DFT results

Crystal & Space group & Case & Theory & Result & lab value \\
\hline
Ga3Al2P2As3 & Imm2 & (100) surface, 6.0 Å film & DFT (PBE) & E_vac − E_CBM 4.9 eV & - \\
GaAl2P3 & Cc & - & DFT (PBE) & average volume per atom 21 Å³/atom & - \\
NiAs-type CrTe & P6_3/mmc & - & DFT-LDA & mean density of states in a window of roughly ±0.4 eV centred on EF 0.784 states/eV per atom; electron spin polarization in an energy window around EF 23.81 %; largest single-site spin moment (m_max) 3.160 μ_B & ordered moment 2.45 μB (NiAs type, for Cr) \\
CrGaS2Br2 & Pmm2 & atomically thin sheet, layer count 2 & DFT-LDA & energy of cleavage 0.2 J/m^2 & - \\
PbMgSe2 & R-3m & (11-20) face, 6.1 Å thick film & r2SCAN meta-GGA & surface energy γ 0.6 J/m^2 & - \\
Hf8C3N5 & P-1 & neutral carbon-on-nitrogen antisite (C_N) (site 3 of 3), 32-site supercell, all Δμ = 0 relative to the elemental phases & PET-MAD-S 1.6 (machine-learned potential) & formation enthalpy 2.1 eV & - \\
HfZr3CN3 & R3m & - & r2SCAN meta-GGA & mean density of states in a window of roughly ±0.4 eV centred on EF 0.260 states/eV per atom & - \\
SnOS & P2_13 & neutral interstitial copper (Cu_i), periodic cell with 24 atoms & DFT (PBEsol) & theoretical energy separation between the highest filled and lowest empty states 0.000 eV & - \\